[DFT (r2SCAN)] LaMgAl3 (space group I-4m2): elastic shear modulus = 41.6 GPa, Young's modulus E = 103 GPa, negative ratio of transverse to axial strain = 0.24, theoretical density = 3.61 g cm⁻³, bulk modulus (K) = 64.9 GPa, universal anisotropy index A^U = 0.17
[DFT (r2SCAN)] Zr4Ga2S (space group C2/m): elastic shear modulus = 57.4 GPa, Young's modulus E = 149 GPa, negative ratio of transverse to axial strain = 0.30, theoretical density = 6.52 g cm⁻³, bulk modulus (K) = 121 GPa, universal anisotropy index A^U = 2.7
[DFT (r2SCAN)] Zr3CN2 (space group C2/c): elastic shear modulus = 173 GPa, Young's modulus E = 423 GPa, negative ratio of transverse to axial strain = 0.22, theoretical density = 7.00 g cm⁻³, bulk modulus (K) = 251 GPa, universal anisotropy index A^U = 0.08
[DFT (r2SCAN)] Dy2AlGe2 (dysprosium aluminum germanide) (space group P4/mbm): elastic shear modulus = 55.9 GPa, Young's modulus E = 138 GPa, negative ratio of transverse to axial strain = 0.24, theoretical density = 7.93 g cm⁻³, bulk modulus (K) = 86.9 GPa, universal anisotropy index A^U = 0.75
[r2SCAN+U] PdCrSbO6 (space group P4_2nm): elastic shear modulus = 90.1 GPa, Young's modulus E = 238 GPa, negative ratio of transverse to axial strain = 0.32, theoretical density = 6.47 g cm⁻³, bulk modulus (K) = 220 GPa, universal anisotropy index A^U = 5.6
[DFT (r2SCAN)] MgSeO3 (space group Pnma): elastic shear modulus = 44.0 GPa, Young's modulus E = 112 GPa, negative ratio of transverse to axial strain = 0.27, theoretical density = 3.64 g cm⁻³, bulk modulus (K) = 75.3 GPa, universal anisotropy index A^U = 1.5
[DFT (r2SCAN)] VCuSb (vanadium copper antimonide) (space group P4/nmm): elastic shear modulus = 48.7 GPa, Young's modulus E = 124 GPa, negative ratio of transverse to axial strain = 0.28, theoretical density = 7.84 g cm⁻³, bulk modulus (K) = 91.9 GPa, universal anisotropy index A^U = 0.55
[DFT (r2SCAN)] Hf5Se4 (hafnium selenide) (space group I4/m): elastic shear modulus = 51.0 GPa, Young's modulus E = 130 GPa, negative ratio of transverse to axial strain = 0.27, theoretical density = 10.5 g cm⁻³, bulk modulus (K) = 93.7 GPa, universal anisotropy index A^U = 0.48
[DFT (r2SCAN)] kappa-phase Zr9Mo4Fe: elastic shear modulus = 35.2 GPa, Young's modulus E = 96.2 GPa, negative ratio of transverse to axial strain = 0.37, theoretical density = 7.42 g cm⁻³, bulk modulus (K) = 120 GPa, universal anisotropy index A^U = 0.04
[r2SCAN+rVV10] C8H6O2N2S4 (space group P-1): elastic shear modulus = 6.1 GPa, Young's modulus E = 16.1 GPa, negative ratio of transverse to axial strain = 0.31, theoretical density = 1.82 g cm⁻³, bulk modulus (K) = 13.1 GPa, universal anisotropy index A^U = 11
[DFT (r2SCAN)] Zr3CoCu2 intermetallic (space group Cmmm): elastic shear modulus = 46.3 GPa, Young's modulus E = 124 GPa, negative ratio of transverse to axial strain = 0.33, theoretical density = 7.44 g cm⁻³, bulk modulus (K) = 125 GPa, universal anisotropy index A^U = 0.25
[DFT (r2SCAN)] LaYS2 (lanthanum yttrium sulfide) (space group R-3m): elastic shear modulus = 45.8 GPa, Young's modulus E = 118 GPa, negative ratio of transverse to axial strain = 0.28, theoretical density = 5.22 g cm⁻³, bulk modulus (K) = 90.9 GPa, universal anisotropy index A^U = 2.4
[r2SCAN+U] Mg30AlVO32 (magnesium aluminum vanadium oxide) (space group P4/mmm): elastic shear modulus = 127 GPa, Young's modulus E = 304 GPa, negative ratio of transverse to axial strain = 0.19, theoretical density = 3.66 g cm⁻³, bulk modulus (K) = 165 GPa, universal anisotropy index A^U = 0.17
[r2SCAN+rVV10] Sr2LaGaSe5 (strontium lanthanum gallium selenide) (space group Cmc2_1): elastic shear modulus = 20.7 GPa, Young's modulus E = 53.3 GPa, negative ratio of transverse to axial strain = 0.29, theoretical density = 5.14 g cm⁻³, bulk modulus (K) = 41.2 GPa, universal anisotropy index A^U = 1.4
[DFT (r2SCAN)] ordered Ta0.5Nb0.5O2 (space group Cmmm): elastic shear modulus = 107 GPa, Young's modulus E = 283 GPa, negative ratio of transverse to axial strain = 0.32, theoretical density = 7.95 g cm⁻³, bulk modulus (K) = 260 GPa, universal anisotropy index A^U = 1.8
[DFT (r2SCAN)] MoTe2O7 (space group P2_1/c): elastic shear modulus = 23.0 GPa, Young's modulus E = 54.6 GPa, negative ratio of transverse to axial strain = 0.19, theoretical density = 5.13 g cm⁻³, bulk modulus (K) = 26.2 GPa, universal anisotropy index A^U = 1.4
[r2SCAN+rVV10] La5PtTe4 (lanthanum platinum telluride) (space group I4/mmm): elastic shear modulus = 28.4 GPa, Young's modulus E = 73.6 GPa, negative ratio of transverse to axial strain = 0.30, theoretical density = 7.13 g cm⁻³, bulk modulus (K) = 59.8 GPa, universal anisotropy index A^U = 2.4
[r2SCAN+rVV10] C14H18MgO6 (space group P2_1/c): elastic shear modulus = 10.6 GPa, Young's modulus E = 25.2 GPa, negative ratio of transverse to axial strain = 0.19, theoretical density = 1.52 g cm⁻³, bulk modulus (K) = 10.9 GPa, universal anisotropy index A^U = 1.7
[DFT (r2SCAN)] Mn13Fe3 intermetallic (space group Amm2): elastic shear modulus = 58.8 GPa, Young's modulus E = 144 GPa, negative ratio of transverse to axial strain = 0.23, theoretical density = 6.64 g cm⁻³, bulk modulus (K) = 88.3 GPa, universal anisotropy index A^U = 1.8
[DFT (r2SCAN)] modified spinel zinc silicate: elastic shear modulus = 74.7 GPa, Young's modulus E = 198 GPa, negative ratio of transverse to axial strain = 0.33, theoretical density = 5.35 g cm⁻³, bulk modulus (K) = 186 GPa, universal anisotropy index A^U = 0.51 [lab value: density = 5.34 g/cm³ (beta (modified spinel))]
[r2SCAN+rVV10] SrIn2P2 (strontium indium phosphide) (space group R-3m): elastic shear modulus = 37.6 GPa, Young's modulus E = 93.0 GPa, negative ratio of transverse to axial strain = 0.24, theoretical density = 4.83 g cm⁻³, bulk modulus (K) = 58.9 GPa, universal anisotropy index A^U = 0.66
[DFT (r2SCAN)] Pr2MoC2 (praseodymium molybdenum carbide) (space group P4_2/mnm): elastic shear modulus = 65.2 GPa, Young's modulus E = 167 GPa, negative ratio of transverse to axial strain = 0.28, theoretical density = 7.42 g cm⁻³, bulk modulus (K) = 124 GPa, universal anisotropy index A^U = 0.15
[DFT (r2SCAN)] Sc3VRu4 intermetallic (space group P4/mmm): elastic shear modulus = 78.0 GPa, Young's modulus E = 204 GPa, negative ratio of transverse to axial strain = 0.31, theoretical density = 7.91 g cm⁻³, bulk modulus (K) = 176 GPa, universal anisotropy index A^U = 0.41
[r2SCAN+rVV10] CsLiS (cesium lithium sulfide) (space group P4/nmm): elastic shear modulus = 17.0 GPa, Young's modulus E = 41.9 GPa, negative ratio of transverse to axial strain = 0.23, theoretical density = 3.75 g cm⁻³, bulk modulus (K) = 26.0 GPa, universal anisotropy index A^U = 0.70